Calculations on monoclinic BiTl3Te (P2_1/m) with r2SCAN+rVV10 yield an orbital-resolved DOS at E_F for Tl 6s (eV⁻¹ per Tl atom) of 0.008, an orbital-resolved DOS at E_F for Tl 6p (eV⁻¹ per Tl atom) of 0.051, an orbital-resolved DOS at E_F for Bi 6s (eV⁻¹ per Bi atom) of 0.015, an orbital-resolved DOS at E_F for Bi 6p (eV⁻¹ per Bi atom) of 0.068, an orbital-resolved DOS at E_F for Te 5s (eV⁻¹ per Te atom) of 0.011 and an orbital-resolved DOS at E_F for Te 5p (eV⁻¹ per Te atom) of 0.023. Calculations on Mn2Rh (Pnma) with DFT (r2SCAN) yield an orbital-resolved DOS at E_F for Mn 3d (eV⁻¹ per Mn atom) of 0.24 and an orbital-resolved DOS at E_F for Rh 4d (eV⁻¹ per Rh atom) of 0.36. With DFT (r2SCAN), we obtain for orthorhombic Zn11Gd3 (Immm) an orbital-resolved DOS at E_F for Gd 5d (eV⁻¹ per Gd atom) of 1.00, an orbital-resolved DOS at E_F for Gd 4f (eV⁻¹ per Gd atom) of 0.047 and an orbital-resolved DOS at E_F for Zn 3d (eV⁻¹ per Zn atom) of 0.009. Calculations on rhombohedral Mo2NbTe4Se2 (R3m) with r2SCAN+rVV10 yield an orbital-resolved DOS at E_F for Nb 4d (eV⁻¹ per Nb atom) of 0.81, an orbital-resolved DOS at E_F for Mo 4d (eV⁻¹ per Mo atom) of 0.41, an orbital-resolved DOS at E_F for Te 5s (eV⁻¹ per Te atom) of 0.008, an orbital-resolved DOS at E_F for Te 5p (eV⁻¹ per Te atom) of 0.091 and an orbital-resolved DOS at E_F for Se 4p (eV⁻¹ per Se atom) of 0.12. With DFT (r2SCAN), we obtain for NiRhPdSn (I-4m2) an orbital-resolved DOS at E_F for Ni 3d (eV⁻¹ per Ni atom) of 1.25, an orbital-resolved DOS at E_F for Rh 4d (eV⁻¹ per Rh atom) of 0.71, an orbital-resolved DOS at E_F for Pd 4d (eV⁻¹ per Pd atom) of 0.30, an orbital-resolved DOS at E_F for Sn 5s (eV⁻¹ per Sn atom) of 0.019 and an orbital-resolved DOS at E_F for Sn 5p (eV⁻¹ per Sn atom) of 0.19. With DFT (r2SCAN), we obtain for tetragonal SnNi14Ta (P4/mmm) an orbital-resolved DOS at E_F for Ta 5d (eV⁻¹ per Ta atom) of 0.51, an orbital-resolved DOS at E_F for Ni 3d (eV⁻¹ per Ni atom) of 1.09, an orbital-resolved DOS at E_F for Sn 5s (eV⁻¹ per Sn atom) of 0.058 and an orbital-resolved DOS at E_F for Sn 5p (eV⁻¹ per Sn atom) of 0.17. Calculations on hexagonal AlTi4PN2 (P-6m2) with DFT (r2SCAN) yield an orbital-resolved DOS at E_F for Ti 3d (eV⁻¹ per Ti atom) of 0.54, an orbital-resolved DOS at E_F for Al 3p (eV⁻¹ per Al atom) of 0.14, an orbital-resolved DOS at E_F for P 3p (eV⁻¹ per P atom) of 0.046 and an orbital-resolved DOS at E_F for N 2p (eV⁻¹ per N atom) of 0.029. Calculations on monoclinic Ga5Ir2Sr5 (C2/m) with DFT (r2SCAN) yield an orbital-resolved DOS at E_F for Sr 4d (eV⁻¹ per Sr atom) of 0.48, an orbital-resolved DOS at E_F for Ir 5d (eV⁻¹ per Ir atom) of 0.50, an orbital-resolved DOS at E_F for Ga 4s (eV⁻¹ per Ga atom) of 0.035 and an orbital-resolved DOS at E_F for Ga 4p (eV⁻¹ per Ga atom) of 0.84. With r2SCAN+rVV10, we obtain for ScTe5 (Cm) an orbital-resolved DOS at E_F for Sc 3d (eV⁻¹ per Sc atom) of 0.12, an orbital-resolved DOS at E_F for Te 5s (eV⁻¹ per Te atom) of 0.008 and an orbital-resolved DOS at E_F for Te 5p (eV⁻¹ per Te atom) of 0.24. With DFT (r2SCAN), we obtain for tetragonal Zn4Pd5Hf (P4/mmm) an orbital-resolved DOS at E_F for Hf 5d (eV⁻¹ per Hf atom) of 1.14, an orbital-resolved DOS at E_F for Pd 4d (eV⁻¹ per Pd atom) of 0.22 and an orbital-resolved DOS at E_F for Zn 3d (eV⁻¹ per Zn atom) of 0.006. With DFT (r2SCAN), we obtain for Rh3PtGa2 (P2/m) an orbital-resolved DOS at E_F for Rh 4d (eV⁻¹ per Rh atom) of 0.84, an orbital-resolved DOS at E_F for Pt 5d (eV⁻¹ per Pt atom) of 1.01, an orbital-resolved DOS at E_F for Ga 4s (eV⁻¹ per Ga atom) of 0.056 and an orbital-resolved DOS at E_F for Ga 4p (eV⁻¹ per Ga atom) of 0.12. Calculations on hexagonal AlCuMn4C2 (P-6m2) with DFT (r2SCAN) yield an orbital-resolved DOS at E_F for Mn 3d (eV⁻¹ per Mn atom) of 0.34, an orbital-resolved DOS at E_F for Cu 3d (eV⁻¹ per Cu atom) of 0.092, an orbital-resolved DOS at E_F for Al 3p (eV⁻¹ per Al atom) of 0.099 and an orbital-resolved DOS at E_F for C 2p (eV⁻¹ per C atom) of 0.036.